DFT results

We ran BLYP on the point defect V_{N}[0] in Z-phase CrNbN (24 atoms/cell) and found that its electronic density of states near the Fermi level (within about 0.4 eV) is 0.484 states/eV per atom.
When the point defect Br_{Se} (site 2 of 4) in Ta7Se12 (space group #12) (1 out of 24) is calculated with HSE06+D3(BJ), the electronic density of states near the Fermi level (within about 0.4 eV) is 0.313 states/eV per atom.
When the point defect V_{Ti}[0] (site 2 of 2) in Ti3Zr4N7 (space group #2) (28 atoms/cell) is calculated with DFT (PBEsol), the electronic density of states near the Fermi level (within about 0.4 eV) is 0.311 states/eV per atom.
When AgIrBa2N (space group #123) is calculated with hybrid DFT (HSE06), the electronic density of states near the Fermi level (within about 0.4 eV) is 0.336 states/eV per atom.